{"compound": "amorphous Si0.611C0.389:H (10 at.% H, 2.130 g/cm3)", "method": "r2SCAN+rVV10", "remark": "a learned potential made the glass", "specific heat capacity in the harmonic approximation at 100 K [kJ/(kg K)]": 0.215, "specific heat capacity in the harmonic approximation at 150 K [kJ/(kg K)]": 0.390, "specific heat capacity in the harmonic approximation at 200 K [kJ/(kg K)]": 0.546, "specific heat capacity in the harmonic approximation at 250 K [kJ/(kg K)]": 0.675, "specific heat capacity in the harmonic approximation at 300 K [kJ/(kg K)]": 0.778, "specific heat capacity in the harmonic approximation at 400 K [kJ/(kg K)]": 0.923}